DFT results

1. thulium nickel indium germanide (Tm₄Ni₂InGe₄) (space group C2/m, no. 12): r2SCAN, with a core hole mean Ni 2p3/2 binding energy with a core hole 852.52 eV, range of the Ni 2p3/2 binding energies over the sites 0.00 eV
2. Hf2NiIr4Pt (space group P4/mmm), element: Ni: r2SCAN, with a core hole mean Ni 2p3/2 binding energy with a core hole 852.33 eV, range of the Ni 2p3/2 binding energies over the sites 0.00 eV
3. calcium lanthanum nickel nitride (CaLa₄Ni₂N₃) (space group Amm2, no. 38), element: Ni: r2SCAN, with a core hole mean Ni 2p3/2 binding energy with a core hole 852.23 eV, range of the Ni 2p3/2 binding energies over the sites 0.44 eV